Computed values

[PBEsol ΔSCF on r2SCAN+rVV10 geometries] clean RuAl(110), surface Al atom (bonded to 6 Ru and 4 Al, and to F and C of the adsorbate; level with the adsorbate-free surface's top heavy atom) beside reacted hexafluorobutadiene (split into 3 × F (on Al and Ru) and C4F3 (on Al and Ru)), coverage 1.00 × 10¹⁴ cm⁻² (remark: its lab check passed, but had no case like this; other products may be lower): EB(Al 2p3/2) − EB(substrate Al 2p3/2) = 1.11 eV
[PBEsol ΔSCF on r2SCAN+rVV10 geometries] amorphous Al₂O₃ surface with OH at an areal density of 7.2 nm⁻², surface Al atom (bonded to 3 O, and to N of the adsorbate; 0.7 Å below the adsorbate-free surface's top heavy atom) beside intact adsorbed NH, coverage 0.90 × 10¹⁴ cm⁻² (remark: one small patch, and a learned potential made the glass; the surface is metastable, as it has a lower form; at best metastable, as a reacted form is lower; a bond of the surface opens): EB(Al 2p3/2) − EB(substrate Al 2p3/2) = 0.09 eV
[PBEsol ΔSCF on r2SCAN+rVV10 geometries] clean NiAl(110), surface Al atom (bonded to 6 Ni and 2 Al, and to N of the adsorbate; 0.2 Å above the adsorbate-free surface's top heavy atom) beside intact adsorbed NH3, coverage 1.08 × 10¹⁴ cm⁻² (remark: its lab check passed, but had no case like this): EB(Al 2p3/2) − EB(substrate Al 2p3/2) = 0.37 eV
[PBEsol ΔSCF on r2SCAN+rVV10 geometries] F/AlN(0001) at θ = 0.75 F per surface Al, surface Al atom (bonded to F and 3 N; 1.8 Å below the surface's top heavy atom; one of 6 alike) (remark: its lab check passed, but had no case like this; the slab has an unscreened polarization field; the slab's own field lowers the top's lines by roughly 0.55 eV against the substrate's): EB(Al 2p3/2) − EB(substrate Al 2p3/2) = 0.60 eV
[r2SCAN ΔSCF on r2SCAN+rVV10 geometries] amorphous InGaZnO₄ surface with OH at an areal density of 6.9 nm⁻², Al atom (bonded to 3 Cl, and to O of the surface) of intact adsorbed AlCl3, coverage 0.86 × 10¹⁴ cm⁻² (remark: not checked against measurements; one small patch, and a learned potential made the glass; the surface is metastable, as it has a lower form; a bond of the surface opens): XPS chemical shift of Al 2p3/2 vs. Al bonded to 3 Cl in AlCl₃(g) = -3.15 eV, Al 2p3/2 BE shift, initial-state part (reference: Al bonded to 3 Cl in gas-phase AlCl₃) = -1.98 eV, screening term in ΔEB(Al 2p3/2) relative to Al bound to 3 Cl in AlCl₃(g) = -1.17 eV